First-principles data

crystal; symmetry; method; result
W9Re; P4/mmm; r2SCAN meta-GGA; "modulus of rigidity 160 GPa; tensile modulus 414 GPa"
Hf5ZnB8; R-3m; r2SCAN meta-GGA; tensile modulus 391 GPa